{"compound": "Ga5P3As2", "space_group": "Cm", "system": "(010) slab, 5.9 Å thin film", "method": "r2SCAN+D3(BJ)-ATM", "remark": "doubtful: it includes the strain energy of another functional's geometry", "surface energy [J/m²]": 0.99}